Calculated properties

| crystal | symmetry | case | theory | remark | hole effective mass m_h* harmonically averaged over directions [m_0] |
|---|---|---|---|---|---|
| aluminum molybdenum oxide (Al₆MoO₁₂) | No. 148 | shear strain of +1.12% between the [112̄0] and [11̄00] directions | LDA | doubtful | 2.546 |
| PbCl2-type Cl₂Sn | - | - | rev-vdW-DF2 | - | 1.406 |